First-principles data

DFT-LDA run on Al2Cu (space group P2/m), (001) surface, 6.5 Å film (remark: doubtful: it includes the strain energy of another functional's geometry) finished: surface energy = 1.2 J/m^2
MEAM (force field) run on MnFe2Co(110) surface (space group P4mm), slab thickness = 7.9 Å finished: surface energy = 2.0 J/m^2
r2SCAN meta-GGA run on ordered Bi2Te1.5Se1.5, neutral tellurium on the selenium site (3-fold site) in a sheet, 20-site supercell (remark: doubtful) finished: electron affinity χ = 4.7 eV
DFT-LDA run on Li2CaAg3 (space group P-3m1) finished: DOS near EF (about ±0.4 eV) = 0.375 states/eV per atom, maximum phonon frequency at Γ (simulation cell) = 392.1 cm^-1